Calculated properties

rev-vdW-DF2 run on Zr2ONI2 (Pmm2) finished: cell volume per atom = 24.2 Å^3/atom
DD-r2SCANH with spin-orbit coupling run on LaLuSe₃ (Cmcm, orthorhombic) finished: DD-r2SCANH minimum direct gap minus fundamental gap = 0.56 eV